MgZnO2 (space group P4/mmm), +0.5% uniaxial strain along [110] by PBEsol → ΔE vs. the undeformed cell 0.080 meV atom⁻¹, applied uniaxial stress (σ > 0 for tension) 0.954 GPa
Sn₃Pb₃S₂Se₄ (space group P3̄m1), +1.5% strain applied along the [11̄00] axis by PBEsol → ΔE vs. the undeformed cell 1.081 meV atom⁻¹, applied uniaxial stress (σ > 0 for tension) 0.884 GPa
aluminum nitride (space group F4̄3m), -3% strain applied along the [110] axis by r²SCAN+rVV10 → ΔE vs. the undeformed cell 10.64 meV atom⁻¹, applied uniaxial stress (σ > 0 for tension) -11.17 GPa
In₂ScYN₄ (space group P4mm), -1% strain applied along the [001] axis by PBEsol → ΔE vs. the undeformed cell 0.928 meV atom⁻¹, applied uniaxial stress (σ > 0 for tension) -2.346 GPa
clausthalite (lead(II) selenide), biaxially strained by -2.4% in the (110) plane by PBEsol → ΔE vs. the undeformed cell 11.08 meV atom⁻¹, ⟨σ∥⟩ (tension positive) -2.674 GPa
RuTaSb (space group F4̄3m), +2.4% strain applied along the [001] axis by LDA → ΔE vs. the undeformed cell 6.171 meV atom⁻¹, applied uniaxial stress (σ > 0 for tension) 4.552 GPa
Cd₂Cs₂SPo₂ (space group C2/m), +3% strain applied along the [001] axis by r2SCAN → ΔE vs. the undeformed cell 1.871 meV atom⁻¹, applied uniaxial stress (σ > 0 for tension) 0.483 GPa
silver indium telluride (space group I4̄2d), uniaxial [110] strain of +2.25%, laterally clamped by PBEsol → ΔE vs. the undeformed cell 3.400 meV atom⁻¹, applied uniaxial stress (σ > 0 for tension) 1.448 GPa